cobalt monogermanide in P6/mmm, No. 191 by DFT (r2SCAN) => states at the Fermi level per eV per atom of its element (Co 3d) 0.43, states at the Fermi level per eV per atom of its element (Ge 4s) 0.021, states at the Fermi level per eV per atom of its element (Ge 4p) 0.18
AgRhSe4 in P2/m, No. 10 by DFT (r2SCAN) => states at the Fermi level 0.15 per eV per atom
PaTe2Cl2 in C2/m, No. 12 by r2SCAN+rVV10 => calculated band gap with spin-orbit coupling 0.00 eV
Ag4Au8Ga in Pmm2, No. 25 by DFT (r2SCAN) => states at the Fermi level per eV per atom of its element (Ag 4d) 0.040, states at the Fermi level per eV per atom of its element (Au 5d) 0.076, states at the Fermi level per eV per atom of its element (Ga 4s) 0.093, states at the Fermi level per eV per atom of its element (Ga 4p) 0.47
ScRhAu4 in C2/m, No. 12 by DFT (r2SCAN) => states at Fermi level with spin-orbit coupling 0.54 per eV per atom
SrCdInCl5 in C2/c, No. 15 by r2SCAN+rVV10 => electrons per atom (filled shells, Cd 4d) 10, band centre from the valence band top (filled shells, Cd 4d) -7.64 eV, electrons per atom (filled shells, In 5s) 2.0, band centre from the valence band top (filled shells, In 5s) -1.69 eV, electrons per atom (filled shells, In 5p) 0.7, electrons per atom (filled shells, Cl 3p) 5.7
thallous dichromate in P-1, No. 2 by DFT (r2SCAN) => bulk over shear modulus 2.82, longitudinal sound speed 2.43 km/s, transverse sound speed 1.19 km/s, mean sound speed 1.34 km/s, Debye temperature 155 K, minimum lattice thermal conductivity 0.41 W/(m K)
V4OF11 in P1, No. 1 by r2SCAN+U shifted to the HSE06 gap => refractive index at long wavelengths 1.73, electronic permittivity 3.00, refractive index at 589 nm 1.82, birefringence at long wavelengths 0.264, birefringence at 589 nm 0.349, onset of direct absorption at 1 per μm 2.85 eV
ScMgNi2 in P4/mmm, No. 123 by DFT (r2SCAN) => interband ε2 (0.5 eV) 46, interband ε2 (0.75 eV) 23, interband ε2 (1 eV) 22, interband ε2 (1.25 eV) 16, interband ε2 (1.5 eV) 13, interband ε2 (2 eV) 8.9
Ca2AgIn in Pmma by DFT (r2SCAN) => unscreened plasma energy of free electrons 5.43 eV, least unscreened plasma energy over polarisations 5.23 eV, lowest plasmon 10.58 eV, plasmonic quality −ε1/ε2 at 633 nm 0.86, sunlight absorbed by an opaque piece 32 %, daylight through a 10 nm film 44 %
Sc2HfAg in P4/mmm, No. 123 by DFT (r2SCAN) => interband ε2 (0.5 eV) 41, interband ε2 (0.75 eV) 31, interband ε2 (1 eV) 40, interband ε2 (1.25 eV) 37, interband ε2 (1.5 eV) 23, interband ε2 (2 eV) 16
TlCrPa2O8 in Cmmm, No. 65 by r2SCAN shifted to the HSE06 gap => onset of direct absorption at 1 per μm 3.48 eV, calculated onset above band gap 0.48 eV, onset of direct absorption at 10 per μm 4.84 eV, direct absorption at 589 nm 0.00 per μm, efficiency of an ideal solar cell 0.5 μm thick by direct absorption 1.4 %
Ta2VMn3 in P4/mmm by DFT (r2SCAN) => quadrupole coupling size (V) 1.45 MHz, highest NQR line (V) 0.310 MHz
Ca10(AsO4)6(CO3) in P1, No. 1 by DFT (r2SCAN) => mean Bader charge (Ca) 1.65 e, mean Bader charge (C) 2.37 e, mean Bader charge (As) 2.80 e, mean Bader charge (O) -1.32 e
C14H14CdCl2N2O4 in P-1 by hybrid DFT (HSE06) => calculated least direct gap 4.05 eV, calculated band gap with spin-orbit coupling 3.87 eV
Sr2GaSbTe5 in Cmc21, No. 36 by r2SCAN+rVV10 => nearest neighbours (Ga–Te) 2.59 Å, nearest neighbours (Sb–Te) 2.89 Å, nearest neighbours (Sr–Te) 3.33 Å
SrCa2Al6 in P6/mmm, No. 191 by DFT (r2SCAN) => width of hyperbolic range 0.35 eV, mean interband ε2 from 800 to 2500 nm 8.8
Mg2GeSe4 in I-42m, No. 121 by hybrid DFT (HSE06) => calculated least direct gap 3.22 eV, calculated band gap with spin-orbit coupling 2.98 eV [experiment: Mg2GeSe4 (orthorhombic, Pnma): band gap = 2.02 eV (single crystal)]
RbLiHg2F8 in P-1 by r2SCAN shifted to the HSE06 gap => refractive index at long wavelengths 1.77, electronic permittivity 3.12, refractive index at 589 nm 2.11, birefringence at long wavelengths 0.498, birefringence at 589 nm 1.158, onset of direct absorption at 1 per μm 2.36 eV
Tl2HgBr4 in C2/m, No. 12 by r2SCAN+rVV10 => nearest neighbours (Hg–Br) 2.59 Å, nearest neighbours (Tl–Br) 3.21 Å
BaNiGe in Pnma, No. 62 by DFT (r2SCAN) => resistivity times mean free path along worst axis 62.7 ×10⁻¹⁶ Ω m²
SrYGa4 in I-4m2 by DFT (r2SCAN) => mean Bader basin volume (Sr) 18.9 Å³, mean Bader basin volume (Y) 18.1 Å³, mean Bader basin volume (Ga) 24.9 Å³
Zr3As2 in Pnma, No. 62 by DFT (r2SCAN) => mean interband ε2 from 800 to 2500 nm 33
CaMg2Au2In2 in R-3m by DFT (r2SCAN) => states at the Fermi level 0.36 per eV per atom
C22H30CoN12O8 in P-1, No. 2 by r2SCAN+rVV10 => hole mass (at 2° from [1−10]) 23 m_e
BaYCo2O5 in P1, No. 1 by r2SCAN+U => spin polarisation of current -51 %
BaCu2Al3 in P6/mmm, No. 191 by DFT (r2SCAN) => electrons per atom (filled shells, Ba 5p) 5.9, band centre from the Fermi level (filled shells, Ba 5p) -12.95 eV, electrons per atom (filled shells, Cu 3d) 9.7, band centre from the Fermi level (filled shells, Cu 3d) -3.26 eV, electrons per atom (filled shells, Al 3p) 2.6, band centre from the Fermi level (filled shells, Al 3p) -2.81 eV
AgBiO2 in P21/m, No. 11 by r2SCAN+rVV10 => field gradient Vzz (Ag) -22.8 ×10²¹ V/m², field gradient's asymmetry (Ag) 0.02, field gradient Vzz (Bi) -46.0 ×10²¹ V/m², field gradient's asymmetry (Bi) 0.44, quadrupole coupling size (Bi) 470 MHz, highest NQR line (Bi) 77.1 MHz
RbUPuO6 in C2/m, No. 12 by DFT (r2SCAN) => electron mass (along b) 16 m_e, electron mass (at 4° from a) 47 m_e
C9H6Cu3O9 in P21/m, No. 11 by r2SCAN+rVV10 => electron mass (along b) 3.9 m_e, electron mass (at 24° from the normal to the bc plane) 8.5 m_e, electron mass (at 7° from [10−1]) 19 m_e
Sc2ZnSn2 in P4/mbm by DFT (r2SCAN) => resistivity times mean free path along worst axis 34.5 ×10⁻¹⁶ Ω m²
MgPd4Ag3 in I4/mmm by DFT (r2SCAN) => nearest neighbours (Mg–Pd) 2.76 Å, nearest neighbours (Pd–Ag) 2.76 Å